Computed values

| Crystal | System | Theory | Remark | Thermodynamic threshold (T = 0 K) [eV] |
|---|---|---|---|---|
| dissociative electron capture by gaseous NHCl2 to give NHCl + Cl⁻ | - | ωB97M-V//ωB97X-D3(BJ) | not checked against measurements | -1.56 |
| gas-phase dissociative electron attachment e⁻ + AlH3(NMe3) → AlH2(NMe3)⁻ + H | - | CCSD(T)//ωB97X-D3(BJ) | not checked against measurements | 3.51 |
| gas-phase dissociative electron attachment e⁻ + Si(iBu)F2 → SiF2 + iBu⁻ | - | CCSD(T)//ωB97X-D3(BJ) | not checked against measurements | 1.52 |
| gas-phase dissociative electron attachment e⁻ + WO2(OMe)2 → WO2(OMe) + OCH3⁻ | - | r²SCAN-D4//ωB97X-D3(BJ) | not checked against measurements | 3.15 |
| gas-phase dissociative ionization e⁻ + HfCl3(dmp) → HfCl3⁺ + dmp + 2 e⁻ | dmp: 3-dimethylaminopropyl | PBE0-D3(BJ)//ωB97X-D3(BJ) | not checked against measurements | 11.77 |
| gas-phase ion-pair formation e⁻ + AlMe(OMe)2 → AlMe(OMe)⁺ + OCH3⁻ + e⁻ | - | CCSD(T)//ωB97X-D3(BJ) | not checked against measurements | 9.85 |
| the gas-phase dissociative ionization e⁻ + NbO(OMe)3 → Nb(OMe)3 + O⁺ + 2 e⁻ | - | ωB97M-V//ωB97X-D3(BJ) | not checked against measurements | 21.29 |
| gas-phase dissociative ionization e⁻ + Nb(vinyl)F4 → NbF4 + C2H3⁺ + 2 e⁻ | - | PBE0-D3(BJ)//ωB97X-D3(BJ) | not checked against measurements | 11.35 |
| the gas-phase dissociative electron attachment e⁻ + iPrCpH → iPrCp + H⁻ | parent molecule: 1-isopropylcyclopentadiene | B2GP-PLYP-D3(BJ)//ωB97X-D3(BJ) | not checked against measurements | 2.85 |
| gas-phase dissociative ionization e⁻ + SiH2(SMe) → SiH2 + SMe⁺ + 2 e⁻ | - | CCSD(T)//ωB97X-D3(BJ) | not checked against measurements | 11.90 |
| gas-phase electron-impact dissociative ionization e + CrCl4 → CrCl3⁺ + Cl + 2e | - | CCSD(T)//ωB97X-D3(BJ) | not checked against measurements; some of this molecule's thresholds have a large triples correction | 12.62 |
| dissociative ionization of gaseous GaH3(OH2) into GaH2(OH2) + H⁺ + 2 e⁻ by electron impact | - | B2GP-PLYP-D3(BJ)//ωB97X-D3(BJ) | not checked against measurements | 17.02 |
| gas-phase dissociative electron attachment e⁻ + MoO2EtCl → MoO2Et⁻ (rearranged) + Cl | - | r²SCAN-D4//ωB97X-D3(BJ) | not checked against measurements | 1.81 |
| the gas-phase dissociative electron attachment e⁻ + GaH2(SMe) → GaH(SMe) + H⁻ | - | ωB97M-V//ωB97X-D3(BJ) | not checked against measurements | 2.61 |
| the gas-phase ion-pair formation e⁻ + TiCl → Ti⁺ + Cl⁻ + e⁻ | - | PBE0-D3(BJ)//ωB97X-D3(BJ) | not checked against measurements | 7.60 |
| gas-phase CO⁺ formation via e⁻ + Mo(CO)(NH3) → Mo(NH3) + CO⁺ + 2e⁻ | - | PBE0-D3(BJ)//ωB97X-D3(BJ) | not checked against measurements; a ground state's spin is unsure | 15.47 |
| gas-phase dissociative ionization e⁻ + Si(NMe2)(OMe)3 → Si(NMe2)(OMe)2 + OCH3⁺ (rearranged) + 2 e⁻ | - | B2GP-PLYP-D3(BJ)//ωB97X-D3(BJ) | not checked against measurements | 12.42 |
| gas-phase dissociative ionization e⁻ + MoEtCl3 → MoCl3⁺ + C2H5 + 2 e⁻ | - | PBE0-D3(BJ)//ωB97X-D3(BJ) | not checked against measurements | 11.14 |
| dissociative ionization of gaseous BCl2(O2CH) into BCl(O2CH) + Cl⁺ + 2 e⁻ by electron impact | - | r²SCAN-D4//ωB97X-D3(BJ) | not checked against measurements | 17.30 |
| the gas-phase dissociative ionization e⁻ + BClBr2 → BClBr⁺ + Br + 2 e⁻ | - | B2GP-PLYP-D3(BJ)//ωB97X-D3(BJ) | not checked against measurements | 11.38 |
| gas-phase ion-pair formation e⁻ + Mo(O)Me → MoO⁺ + CH3⁻ + e⁻ | - | PBE0-D3(BJ)//ωB97X-D3(BJ) | not checked against measurements; a ground state's spin is unsure | 10.51 |
| gas-phase dissociative electron attachment e⁻ + GaCl3(SMe2) → GaCl2(SMe2) + Cl⁻ | - | ωB97M-V//ωB97X-D3(BJ) | not checked against measurements | 0.81 |
| the gas-phase ion-pair formation e⁻ + Ru(allyl)(CO)3 → Ru(CO)3⁻ + allyl⁺ + e⁻ | - | PBE0-D3(BJ)//ωB97X-D3(BJ) | not checked against measurements | 8.95 |
| reaction Pt(PF3)2(g) + e⁻ → Pt(PF3)(g) + PF3⁻(g) | - | r²SCAN-D4//ωB97X-D3(BJ) | not checked against measurements | 2.21 |